We ran DLPNO-CCSD(T)/CBS//B3LYP-D4 plus ωB97M-V/SMD solvation with no outer waters and a literature proton hydration energy on the acid–base equilibrium [Hf(OH)(H₂O)₇]³⁺ ⇌ H⁺ + [Hf(OH)₂(H₂O)₆]²⁺ in aqueous medium (remark: the same calculation in ωB97M-V/SMD missed its lab check; the method's mean absolute error on like measurements is 4.4 log units) and found that its pKa at 25 °C is -1.3.